Calculated properties

| Formula | Symmetry | Case | Functional | Remark | Net moment [μB/atom] |
|---|---|---|---|---|---|
| SnGeRhVTe₆ | - | ultrathin sheet, +4.8% in-plane biaxial strain | PBEsol+U | - | 0.20 |
| Co2Ni2Al3 | R-3m | - | DFT (PBEsol) | doubtful | 0.45 |
| PtCo₃SiS₂ | R3̄m | under an applied pressure of 20 GPa | RPBE | - | 0.19 |
| Mn-Au-Ni-In compound MnAuNiIn | F4̄3m | - | DFT (PBEsol) | - | 1.00 |